1. hexagonal BCNa in P63/mmc, (11-20) surface, film thickness 5.6 Å: HSE06 hybrid DFT ionization energy 3.16 eV